{"formula": "LiCd", "sg": "No. 227", "case": "point defect Ga_Li, 1/16 substitution", "xc": "MACE-MPA-0 (machine-learned potential)", "substitution energy [eV]": 0.41}
{"formula": "ordered In0.6Ga0.4As0.6Sb0.4", "sg": "No. 8", "case": "neutral point defect As_In (next to 1 As and 3 Sb), 30 atoms per supercell", "xc": "PBEsol+D3", "remark": "doubtful", "net spin magnetic moment per cell [μB]": 0.216, "maximum site-projected spin moment [μB]": 0.030}
{"formula": "Ir4ZnAlB4", "sg": "No. 12", "case": "(110) face, 5.7 Å thick film", "xc": "DFT-PBE", "workfunction [eV]": 4.24}
{"formula": "ordered W0.5Mo0.5S2", "case": "2D slab", "xc": "DFT-PBEsol", "ionization potential (IP) [eV]": 5.86}
{"formula": "SbInSeTe2", "case": "2D slab", "xc": "DFT-PBEsol", "cell length a [Å]": 4.151, "thickness t measured between outermost atomic centres [Å]": 6.740}
{"formula": "InN", "sg": "F-43m", "case": "(110) surface, 3.6 Å film", "xc": "PBE+D3(BJ)", "electron affinity χ [eV]": 4.12, "experimental value": "InN (P63mc): electron affinity = 5.8 eV (approximate value)"}
{"formula": "2H-SnS2", "sg": "P-3m1", "case": "sheet, 1 layer", "xc": "r²SCAN+rVV10", "ionization potential (IP) [eV]": 7.12, "experimental value": "SnS2 (P-3m1): ionisation energy = 6.44 eV (single crystal, 300 K, slight surface contamination, possible band bending, XPS)"}
{"formula": "MgGeTi2O6", "sg": "No. 146", "xc": "WC", "directionally averaged hole effective mass (harmonic mean) [mₑ]": 6.843}